crystal; symmetry; system; method; remark; result
In3Al5P6Sb2; Cm; neutral antisite Sb on the In sublattice (Sb_In) (site 3 of 3), calculated in a cell of 48 atoms; GGA-PBEsol; doubtful: it relaxed to a cell whose proportions differ from the given one's by over 8%; electronic density of states near the Fermi level (within about 0.4 eV) 0.106 states/eV per atom
Sc3Rh4Ga; R-3m; neutral Ga vacancy (V_Ga), calculated in a cell of 32 atoms; r²SCAN; -; electronic density of states near the Fermi level (within about 0.4 eV) 0.304 states/eV per atom
Pd2Ag2Al; I4/mmm; -; HSE; -; electronic density of states near the Fermi level (within about 0.4 eV) 0.225 states/eV per atom
Ti4AlSiC2; P-6m2; -; r²SCAN; -; electronic density of states near the Fermi level (within about 0.4 eV) 0.374 states/eV per atom
A15 V3Pt; -; Hf substitutional on vanadium (Hf_V), 4.17% Hf substitution; HSE; -; electronic density of states near the Fermi level (within about 0.4 eV) 0.735 states/eV per atom
BaAgPb6; P4/mmm; -; DFT-LDA; -; electronic density of states near the Fermi level (within about 0.4 eV) 0.401 states/eV per atom
Al; Fm-3m; -; r²SCAN+rVV10; doubtful: the k-mesh, or the interpolation on it, may be too coarse; electronic density of states near the Fermi level (within about 0.4 eV) 0.378 states/eV per atom
Ti6NbBi; Amm2; neutral He in an interstitial position (He_i), calculated in a cell of 32 atoms; r²SCAN; -; electronic density of states near the Fermi level (within about 0.4 eV) 1.089 states/eV per atom
Ca3Mg4La; P4/mmm; -; HSE; -; electronic density of states near the Fermi level (within about 0.4 eV) 0.785 states/eV per atom
CsIn3; F222; Pb substitutional on In (Pb_In) (6-fold site), 1 out of 18; GGA-PBEsol; -; electronic density of states near the Fermi level (within about 0.4 eV) 0.302 states/eV per atom
HfIr3B4; P-3; neutral Ir vacancy (V_Ir), calculated in a cell of 48 atoms; HSE; -; electronic density of states near the Fermi level (within about 0.4 eV) 0.168 states/eV per atom
Cr2Co; I4/mmm; Rh substitutional on Co (Rh_Co), 1 out of 9; GGA-PBEsol; -; electronic density of states near the Fermi level (within about 0.4 eV) 0.992 states/eV per atom
Ca3Mg7In4; P-1; neutral antisite Ca on the Mg sublattice (Ca_Mg) (next to 2 Ca, 3 In and 5 Mg), calculated in a cell of 28 atoms; r²SCAN+D3(BJ)+SOC; -; electronic density of states near the Fermi level (within about 0.4 eV) 0.462 states/eV per atom
CaNiCN; P4/nmm; O substitutional on N (O_N), 1 out of 8; r²SCAN; -; electronic density of states near the Fermi level (within about 0.4 eV) 0.297 states/eV per atom
Ta3NbV2C6; P3m1; neutral C vacancy (Vac_C) (site 6 of 6), calculated in a cell of 48 atoms; HSE12; -; electronic density of states near the Fermi level (within about 0.4 eV) 0.266 states/eV per atom
Ta5Nb3C4; Cm; -; HSE; -; electronic density of states near the Fermi level (within about 0.4 eV) 0.220 states/eV per atom
Zr3Zn3N; Fd-3m; Sn substitutional on Zn (Sn_Zn) (6-fold site), 1 out of 12; HSE; -; electronic density of states near the Fermi level (within about 0.4 eV) 0.487 states/eV per atom
hexagonal ditantalum nitride; P-31m; Ga substitutional on Ta (Ga_Ta), 16.7% Ga substitution; mBEEF; -; electronic density of states near the Fermi level (within about 0.4 eV) 0.337 states/eV per atom
Hf3CrCo8; R3m; neutral Hf vacancy (V_Hf) (next to 12 Co, 3 Cr and 1 Hf), calculated in a cell of 36 atoms; r²SCAN+rVV10; -; "electronic density of states near the Fermi level (within about 0.4 eV) 0.890 states/eV per atom; spin polarization around the Fermi energy -41.19 %; total spin moment m_s of the cell 41.76 Bohr magnetons; largest atomic spin magnetic moment 3.319 Bohr magnetons"
V5S4; I4/m; Na substitutional on vanadium (Na_V) (7-fold site), 1 out of 15; GGA-PBEsol; doubtful: the average over energy may be far from the value at the Fermi level itself, and can even change the other way; electronic density of states near the Fermi level (within about 0.4 eV) 0.598 states/eV per atom
VCoNi3Si7; Amm2; Sb substitutional on Si (Sb_Si) (site 3 of 5), 1 out of 14; r²SCAN+SOC; -; electronic density of states near the Fermi level (within about 0.4 eV) 0.405 states/eV per atom
Y2Au2ZnHg2; Cm; -; DFT-LDA; -; electronic density of states near the Fermi level (within about 0.4 eV) 0.541 states/eV per atom
Ti2FeCoSb2; I-42d; neutral antisite Fe on the Co sublattice (Fe_Co), calculated in a cell of 24 atoms; MS1; -; "electronic density of states near the Fermi level (within about 0.4 eV) 0.353 states/eV per atom; spin polarization around the Fermi energy -83.09 %; total spin moment m_s of the cell 5 Bohr magnetons; largest atomic spin magnetic moment 1.616 Bohr magnetons"
CuSbF6 (copper(I) hexafluoroantimonate); P-31c; -; SOGGA; -; electronic density of states near the Fermi level (within about 0.4 eV) 0.593 states/eV per atom